Computed values

Q: What does LAK on r2SCAN geometries give for an O atom (bonded to 4 In; to 3 In without the defect; 3.90 Å from the defect) at an O vacancy holding one H (charge -1; as H on metal; the missing O was bonded to 2 In and 2 Ga; nearest metals In at 1.5 Å, Zn at 1.7 Å, In at 2.3 Å, Ga at 2.8 Å and Ga at 3.7 Å) in amorphous In-Ga-Zn oxide (In:Ga:Zn = 4:2:3) (remark: such values missed their lab check; a learned potential made the glass; metals trap two of the electrons, and in HSE06 such forms are almost never as stable as charge +1; the sign means little, as η is near 1)?
A: The ¹⁷O quadrupole coupling constant (C_Q) is -2.49 MHz.

Q: What does harmonic transition-state theory on RPBE//rev-vdW-DF2 give for the reaction N2H4* + F* → NH2NH* + HF* on the W(110) surface?
A: The base-10 logarithm of the per-site reverse rate constant in s⁻¹ at 300 °C and unit coverages is 8.7.

Task: estimate the r²SCAN result for H_O in low-density a-InGaZnO4 (4.75 g/cm³) (remark: a learned potential made the glass; not checked against measurements).
Answer: std. dev. of ΔE_r per H over sites, vacancy filled from H2 gas, charge 0 when empty and +1 when filled, Fermi level at the conduction band minimum 0.45 eV and std. dev. of ΔE_r per H over sites, vacancy filled from H2 gas, charge +2 when empty and +1 when filled, Fermi level at the conduction band minimum 0.42 eV

Q: What does GGA-PBEsol give for tetragonal P42/nmc HfO2 co-doped with Sc on 3.12% of cation sites and F on 1.56% of anion sites (zero pressure, one Hf31ScO63F SQS) (remark: not checked against measurements)?
A: The shortest pseudocubic lattice parameter is 5.047 Å, the second-longest pseudocubic lattice parameter is 5.047 Å and the longest pseudocubic axis is 5.169 Å.

Q: What does r2SCAN+rVV10 give for the reaction O-H* + Ru(EtCp)(NC4H4) → O-Ru(EtCp)* + pyrrole (Ru(EtCp)(NC4H4) = (ethylcyclopentadienyl)(pyrrolyl)ruthenium) on TiN(111), with a full layer of O in the places of the next N, and H on one O in three (0.93 nm² cell) (remark: not checked against measurements)?
A: The overall reaction energy, separated reactants to separated products is -0.16 eV.

Q: What does PBEsol ΔSCF on HSE06 geometries give for a Si atom (bonded to 1 H at 1.52 Å and 4 N at 1.80 to 1.92 Å; bonded to the added H; 1.5 Å into the amorphous Si3N4 from the interface) at interstitial H (charge -1; 1.1 Å into the amorphous Si3N4 from the interface) in a stack of Si3N4/Si(001) (remark: atoms' shifts narrowly missed their lab check; one small model of the interface; the frozen core made Si's shifts 12% too large in test molecules; includes this model's interface dipole)?
A: The BE(Si 2p) − mean BE(Si 2p inside defect-free Si) is 1.11 eV, the initial-state Si 2p CLS vs. the mean line of the defect-free Si interior is 0.15 eV and the ΔBE(Si 2p), final-state term, w.r.t. mean line inside defect-free Si is 0.96 eV.

Task: estimate the RPBE on rescaled r2SCAN geometries result for a freestanding 0.6-nm-thick (001)-oriented thin film of PtSi [Pnma, no. 62] (8-atomic-layer slab, Si-terminated on both sides, unrelaxed spacing of 0.66 Å to the subsurface Pt layer).
Answer: density of states at the Fermi level 0.451 states/(eV atom)

Task: estimate the HSE06 on r2SCAN geometries result for an O atom (bonded to 1 In, 1 Ga and 2 Zn; to 1 In and 2 Zn without the defect; 2.62 Å from the defect) at an O vacancy holding two H (charge 0; as two H on metals; the missing O was bonded to 2 In and 2 Zn; nearest metals In at 2.2 Å, In at 2.2 Å, Zn at 2.6 Å, Zn at 3.1 Å and In at 3.7 Å) in amorphous InGaZnO_x (In/Ga/Zn molar ratio 2/1/2) (remark: such values missed their lab check; a learned potential made the glass; the sign means little, as η is near 1).
Answer: ¹⁷O quadrupole coupling constant (C_Q) 1.44 MHz

Task: estimate the LAK + Boltzmann transport with a constant mean free path result for Lu2Zn17 [R-3m, no. 166] (geometry optimized at the r²SCAN level) (remark: not checked against measurements).
Answer: transverse ordinary magnetoresistance Δρ/ρ_0 (three-axis mean, B × mean free path = 100 T·nm) 4.3 %, transverse ordinary magnetoresistance Δρ/ρ_0 (three-axis mean, B × mean free path = 1000 T·nm) 93 %, three-axis-averaged longitudinal orbital magnetoresistance at Bλ = 100 T·nm 2.3 % and three-axis-averaged longitudinal orbital magnetoresistance at Bλ = 1000 T·nm 32 %

Task: estimate the PBEsol ΔSCF on r2SCAN+rVV10 geometries result for a Si atom (in CH3Cl2Si; bonded to C and 2 Cl, and to Ru of the surface) of reacted SiMeCl3 (split into CH3Cl2Si (on Ru) and Cl (on Ru)) on bare Ru(0001) slab (adsorbed at an areal density of 0.99/nm²) (remark: its lab check passed, but had no case like this; other products may be lower).
Answer: Si 2p3/2 core-level binding energy relative to E_F (calibrated against one experimental peak) 100.84 eV

Task: estimate the r2SCAN+rVV10//rev-vdW-DF2 result for the surface reaction Al(CH3)2(ads) + TaBr5(ads) → Al(CH3)2Br(ads) + TaBr4(ads) on Al-terminated Al3Ta(110) (remark: this method puts whole depositions too far uphill).
Answer: energy of reaction with all species adsorbed separately -1.48 eV

Q: What does ωB97M-V//ωB97X-D3(BJ) give for gaseous ZnEt2(NHMe2) (name: (dimethylamine)diethylzinc) (remark: not checked against measurements; the ion is at best metastable)?
A: The E(neutral) − E(anion) at the optimised anion geometry (weakly bound fragments) is 0.21 eV.